Simulation summary

Crystal; Symmetry; System; Method; Remark; Result
baddeleyite-type HfO2; -; substitutional As impurity at the O site (As_O), O site, CN = 3 (Hf), d_avg = 2.08 Å, M = 0 μB (q = +5), 1 μB (q = +4), metastable at q = +4; HISS; "it has rearranged away from the named sites; one charge is never the lowest (negative U); such values missed their lab check"; emission bandwidth at 0 K for electron capture by a center of charge +5 0.42 eV
β-Si3N4; -; substitutional Ti impurity at the Si site (Ti_Si), net spin moment: 1 μB for charge -1, 2 μB for charge -2; HISS; such values missed their lab check; 0 K emission peak width (FWHM) for capture of a VBM hole by the -2 charge state 0.56 eV
β-Ga2O3; C2/m; substitutional As impurity at the O site (As_O), O site, CN = 4 (Ga), d_avg = 2.01 Å, M = 0 μB (q = +3), 1 μB (q = +2), metastable at q = +2; HISS; "it has rearranged away from the named sites; one charge is never the lowest (negative U); the host also self-traps holes; such values missed their lab check"; 0 K emission peak width (FWHM) for capture of a VBM hole by the +2 charge state 0.64 eV
α-quartz SiO2; -; Ir interstitial (Ir_i), net magnetization 0 μB (q = +3), 1 μB (q = +2), metastable geometry for q = +2; DFT-r2SCAN; "a lower electronic state was found; an unsure charge correction; one charge would lose its carrier to a band; such values missed their lab check"; emission bandwidth at 0 K for electron capture by a center of charge +3 0.57 eV
4H-SiC; P63mc; Ag interstitial (Ag_i), net magnetization 1 μB (q = 0), 0 μB (q = -1), metastable geometry for q = -1; DD-r2SCAN; "one charge is never the lowest (negative U); such values missed their lab check"; 0 K emission peak width (FWHM) for capture of a VBM hole by the -1 charge state 0.39 eV
Si-I; -; Ta interstitial (Ta_i), net spin moment: 3 μB for charge +2, 2 μB for charge +1; DFT-r2SCAN; "the spin is unsure; such values missed their lab check"; emission bandwidth at 0 K for electron capture by a center of charge +2 0.10 eV
zinc-blende SiGe; F-43m; substitutional Tc impurity at the Si site (Tc_Si), atomically ordered alloy, net magnetization 2 μB/cell (q = +1), 1 μB/cell (q = 0); HISS; such values missed their lab check; "emission bandwidth at 0 K for electron capture by a center of charge +1 0.11 eV; 0 K emission peak width (FWHM) for capture of a VBM hole by the 0 charge state 0.10 eV"
monoclinic ZrO2; P21/c; Cr on Zr's site, net spin 0 μB at charge +2 and 1 μB at charge +1; DFT-r2SCAN; "the same atoms are lower as another defect; the spin is unsure; a lower electronic state was found; such values missed their lab check"; emission bandwidth at 0 K for electron capture by a center of charge +2 0.52 eV
wurtzite AlN; -; vacant Al site (Va_Al), net spin moment: 3 μB for charge 0, 2 μB for charge -1; HISS; such values missed their lab check; "emission bandwidth at 0 K for electron capture by a center of charge 0 0.51 eV; 0 K emission peak width (FWHM) for capture of a VBM hole by the -1 charge state 0.51 eV"
C; Fd-3m; vacancy of C, net spin 2 μB at charge 0 and 3 μB at charge -1, in a metastable form at charge 0; HISS; such values missed their lab check; "emission bandwidth at 0 K for electron capture by a center of charge 0 0.21 eV; 0 K emission peak width (FWHM) for capture of a VBM hole by the -1 charge state 0.24 eV"
diamond-cubic Ge; -; substitutional Ti dopant (Ti_Ge), net spin moment: 0 μB for charge 0, 1 μB for charge -1; DFT-HSE06; such values missed their lab check; "emission bandwidth at 0 K for electron capture by a center of charge 0 0.05 eV; 0 K emission peak width (FWHM) for capture of a VBM hole by the -1 charge state 0.05 eV"
zinc-blende GaAs; F-43m; Ir interstitial (Ir_i), net magnetization 2 μB (q = +1), 1 μB (q = 0), metastable geometry for q = +1; HISS; "the spin is unsure; such values missed their lab check"; emission bandwidth at 0 K for electron capture by a center of charge +1 0.08 eV
hexagonal GaN; -; vacant Ga site (Va_Ga), net spin moment: 3 μB for charge 0, 2 μB for charge -1; HISS; "the spin is unsure; such values missed their lab check"; "emission bandwidth at 0 K for electron capture by a center of charge 0 0.43 eV; 0 K emission peak width (FWHM) for capture of a VBM hole by the -1 charge state 0.41 eV"